Computed values

* MoP(10-10)/Sc2O3(100) interface: r²SCAN+rVV10 with HSE06 band edges (remark: this method failed a lab check: a barrier's change between two metals on one substrate) Schottky barrier Φn 1.98 eV, Schottky barrier Φp 3.70 eV
* Ti2AlC(0001) on an InP(110) substrate, lattice match 3: r²SCAN+rVV10 shortest interfacial contact distance 2.41 angstrom, potential step due to the interface dipole 0.439 eV
* monolayer SbI3 stacked on monolayer HfSSe: HSE06 with r²SCAN's spin-orbit shift theoretical Eg(bottom layer) 1.41 eV, theoretical Eg(top layer) 2.42 eV
* monolayer PbI2 on TaSe2: r²SCAN+rVV10 with HSE06 band edges (remark: this method failed a lab check: a barrier's change between two contacts, against spectra) Schottky barrier Φp 1.27 eV
* CuPt-ordered GaAs0.5P0.5 (space group No. 160): hybrid DFT (HSE06) minimum direct CB1–CB2 splitting near the CBM (HSE06, up to 5 eV) 0.05 eV
* P4/mmm TiAl(101) on Pm-3m Ca3PN(100), fit 3: r²SCAN+rVV10 shortest interfacial contact distance 1.83 angstrom, potential step due to the interface dipole 2.39 eV
* brannerite-type ZnV2O6 (space group C2/m): DFT (r2SCAN) magnetization M 0.00 μ_B/atom
* Pnma NiSi(001) on I-42d CuGaTe2(110): r²SCAN+rVV10 (remark: this method failed a lab check: work of separation) work of separation (WoS) 1.20 J/m^2